{"formula": "Pd_Zr in a-Ni50Zr50", "case": "averaged over the different sites", "xc": "PBEsol on r2SCAN geometries", "remark": "the same calculation in r2SCAN missed its lab check; a learned potential made the glass; only 1 site gave a value; sites were chosen for an easy hop of the host's atom", "vacancy-mechanism activation energy referenced to Zr self-diffusion, ΔE_m − E_b with E_b positive for attraction [eV]": 0.60}
{"formula": "bare (0001)-oriented Ru", "case": "band of the Ru-O stretch of O bonded to Mo and Ru (mixed with the Mo-Cl stretch of Cl bonded to Mo; one mode per cell) at the reacting site after the step MoO2Cl2 → MoOCl2* + O*, A_cell = 1.0 nm²", "xc": "r2SCAN+rVV10", "remark": "such values missed their lab check in r2SCAN+rVV10; the product may have lower forms", "harmonic vibrational frequency [1/cm]": 367}
{"formula": "GaAs(110) surface with each top-layer Ga capped by one OH and each top-layer As by one H", "case": "band of the O-H stretch of OH bonded to Ga (4 modes per cell) at the reacting site before the step O-H* + SiMe3(NMe2) → O-SiMe3* + HNMe2, A_cell = 1.4 nm²", "xc": "r2SCAN+rVV10", "intensity-weighted harmonic frequency ΣI_iω_i/ΣI_i [1/cm]": 3778, "anharmonic vibrational frequency in the Morse approximation [1/cm]": 3591, "harmonic wavenumber with deuterium substituted for hydrogen [1/cm]": 2750}
{"formula": "reaction Ru(CH3)Cl3* + H* → RuCl3* + CH4* on the Al/Ru-terminated RuAl(110) surface", "xc": "harmonic transition-state theory on RPBE//rev-vdW-DF2", "remark": "the saddle is only one stage's, and another may be higher; DFT didn't follow the whole path", "log10(k_f/s⁻¹) at 200 °C, per site at unit coverages": 4.0, "log10(k_f/s⁻¹) at 300 °C, per site at unit coverages": 5.7, "log10(k_f/s⁻¹) at 400 °C, per site at unit coverages": 6.9, "log10 of the site-normalized backward rate constant in s⁻¹ at unit coverages, 300 °C": 7.5}